Computed values

hydroxyl-terminated monoclinic HfO2 (-111) (terminal OH: 2.3 nm⁻², bridging OH: 2.3 nm⁻², H2O: 2.3 nm⁻²), Zr atom (in C8H26N4Zr; bonded to 4 N, and to O of the surface) of reacted Zr(NMe2)4 (turned into C8H26N4Zr (with H2 from the slab, on O)), coverage 0.76 × 10¹⁴ cm⁻²; PBEsol ΔSCF on r²SCAN+rVV10 geometries (remark: its lab check passed, but had no case like this; its calibration, in a metal, may not carry over; other products may be lower; less sure for a transition metal in a compound); Zr 3d5/2 binding energy (referenced to the vacuum level of the adsorbate-free surface, calibrated to one measured line) 186.05 eV
hydroxylated m-ZrO2(001) at a bridging OH coverage of 7.5 nm⁻², Zr atom (in C9H24N3Zr; bonded to 3 N, and to 3 O of the surface) of the adsorbed product of the step O-H* + Zr(NEtMe)4 → O-Zr(NEtMe)3* + HNEtMe, coverage 0.93 × 10¹⁴ cm⁻²; HSE06 ΔSCF on r²SCAN+rVV10 geometries (remark: its lab check passed, but had no case like this; its calibration, in a metal, may not carry over; the product may have lower forms; less sure for a transition metal in a compound); Zr 3d5/2 binding energy (referenced to the vacuum level of the adsorbate-free surface, calibrated to one measured line) 185.70 eV
amorphous Al2O3 surface with OH at an areal density of 7.2 nm⁻², Zr atom (bonded to 3 N and 5 C) of intact adsorbed ZrCp(NMe2)3, coverage 0.45 × 10¹⁴ cm⁻²; PBEsol ΔSCF on r²SCAN+rVV10 geometries (remark: its lab check passed, but had no case like this; one small patch, and a learned potential made the glass; the surface is metastable, as it has a lower form; its calibration, in a metal, may not carry over; at best metastable, as a reacted form is lower; a bond of the surface opens; less sure for a transition metal in a compound); Zr 3d5/2 binding energy (referenced to the vacuum level of the adsorbate-free surface, calibrated to one measured line) 186.07 eV
(101)-oriented α-cristobalite SiO2 with 4.9 × 10¹⁴ surface F atoms/cm², Zr atom (bonded to 4 N, and to F of the surface) of intact adsorbed Zr(NMe2)4, coverage 0.61 × 10¹⁴ cm⁻²; r²SCAN ΔSCF on r²SCAN+rVV10 geometries (remark: its lab check passed, but had no case like this; its calibration, in a metal, may not carry over; at best metastable, as a reacted form is lower; less sure for a transition metal in a compound); Zr 3d5/2 binding energy (referenced to the vacuum level of the adsorbate-free surface, calibrated to one measured line) 186.42 eV